HSE predicts that Ag2ZnTiS4 (I-4, No. 82) has a calculated band gap E$_{g}$ of 2.11 eV.
GGA-PBEsol gives a neutral nitrogen-site vacancy in NaHf$_{2}$N$_{3}$ (P$\bar{3}$m1) a M$_{tot}$(with vacancy) − M$_{tot}$(pristine) of 0.00 μB.
r²SCAN gives a neutral oxygen-site vacancy in BiTi$_{3}$O$_{6}$ (P$\bar{1}$) (O-rich regime) a defect formation enthalpy ΔH$_{f}$ of 5.68 eV.
HSE gives Mg$_{3}$HfBe$_{2}$B$_{26}$ (P1) a calculated band gap E$_{g}$ of 1.22 eV.
r2SCAN+rVV10 gives KW$_{3}$Te$_{3}$ (Pnma) a B$_{0}$ of 35 GPa.
r2SCAN+rVV10 predicts that the (3-1-21) surface of KBa7Bi3Te3 (R3) has a surface energy of 0.56 J m-2.
r²SCAN predicts that NaBeN (P4/nmm) has an atomic volume of 9.5 Å³ per atom.
r2SCAN+rVV10 gives Bi$_{2}$ZnTiMoO$_{9}$ (Cm) an atomic volume of 12.4 Å³ per atom.
r²SCAN gives a (210)-oriented surface of NbMo$_{7}$ (P4/mmm) a surface energy of 3.33 J m-2.
r²SCAN gives BiCdZnO$_{2}$(PO$_{4}$) (Pnma) a formation enthalpy of -1.85 eV atom⁻¹.
r²SCAN predicts that Cu$_{2}$Cr$_{3}$IrSe$_{8}$ (P4$_{3}$32) has a modulus of rigidity (G) of 31 GPa and a Young's modulus E of 83 GPa.
r2SCAN+rVV10 gives Ac$_{2}$MgHfSe$_{6}$ (P2$_{1}$/c) a formation enthalpy of -1.98 eV atom⁻¹.